Calculated properties

| Crystal | Case | Functional | Remark | Result |
|---|---|---|---|---|
| atomic H adsorbed on Ru(0001) precovered with 1.9 PhEt per nm² | 1.59 nm² cell, PhEt: ethylbenzene | optB88-vdW//rev-vdW-DF2 | the same calculation in rev-vdW-DF2 missed its lab check on clean surfaces | formation energy w.r.t. H2 gas -0.53 eV |
| CF3C(O)2CHC(CF3)O_ads on rhodium (211) | - | optB88-vdW//rev-vdW-DF2 | the same calculation in rev-vdW-DF2 missed its lab check | formation energy relative to H2O(g), CH4(g), HF(g) and H2(g) 8.60 eV |
| atomic H adsorbed on Mo(110) precovered with 6.2 Br per nm² | 1.12 nm² cell | r2SCAN+rVV10//rev-vdW-DF2 | the same calculation in rev-vdW-DF2 missed its lab check on clean surfaces | formation energy w.r.t. H2 gas -0.76 eV; E_ads − E_ads(clean surface), positive if weaker 0.05 eV |
| single F-for-O substitution in an amorphous InGaZnO4 model obtained by cooling at 270 K ps⁻¹ | at an O site originally bonded to Zn at 1.93 Å, In at 2.06 Å, In at 2.13 Å, Fermi level at the conduction band minimum, against ½F2 and ½O2 | HSE06 | a learned potential made the glass; not checked against measurements; one site in one model | defect formation energy, q = +1 -1.54 eV; defect formation energy, q = -1 0.63 eV |
| OH on O-precovered Ir(111) (7.8 O/nm²) | 1.03 nm² cell | r2SCAN+rVV10//rev-vdW-DF2 | the same calculation in rev-vdW-DF2 missed its lab check on clean surfaces | E_f (vs. H2O(g), H2(g)) 0.54 eV; E_ads − E_ads(clean surface), positive if weaker 0.44 eV |
| Al(C2H5)2Cp adsorbed on Al/Sc-terminated Al3Sc(111) | - | RPBE//rev-vdW-DF2 | the same calculation in rev-vdW-DF2 missed its lab check | formation energy (against Al(C2H5)2Cp(g)) 0.40 eV; reaction energy of formation from solid aluminum, gaseous CH4 and gaseous H2 10.14 eV |
| chlorine incorporated in place of oxygen in an amorphous In-Zn-O network (In-to-Zn ratio of 1 to 2) | at an O site originally bonded to Zn at 1.95 Å, Zn at 2.03 Å, In at 2.12 Å, In at 2.51 Å, Fermi level at the conduction band minimum, against ½Cl2 and ½O2 | HSE06 | a learned potential made the glass; not checked against measurements; one site in one model; includes a lasting rearrangement of the glass | defect formation energy, q = -1 2.48 eV |
| CHCHCCCH adsorbed on Co/Si-terminated CoSi(100) precovered with 16.2 Si per nm² | 1.17 nm² cell | rev-vdW-DF2 | this method missed its lab check on clean surfaces; the surface itself rearranges; the layer rearranges into a lower form than its reference; an adsorbed state may be short-lived; the layer is metastable | E_f (vs. CH4(g), H2(g)) 6.29 eV; E_ads − E_ads(clean surface), positive if weaker 0.08 eV |
| CH2N adsorbate on NiSi2(111), Si-terminated | - | optB88-vdW//rev-vdW-DF2 | the same calculation in rev-vdW-DF2 missed its lab check | reaction energy to form it from the gases CH4, NH3 and H2 1.45 eV |
| SiF3 on Ni-terminated δ-Ni2Si(100), axes b < a < c | - | r2SCAN+rVV10//rev-vdW-DF2 | the same calculation in rev-vdW-DF2 missed its lab check | reaction energy to form it from the gases HF, SiH4 and H2 -5.18 eV |
| Ta(N(CH3)2)N adsorbed on N-terminated ε-TaN(10-11) | - | r2SCAN+rVV10//rev-vdW-DF2 | the same calculation in rev-vdW-DF2 missed its lab check | formation energy referenced to solid Ta and gas-phase CH4, NH3 and H2 -0.39 eV |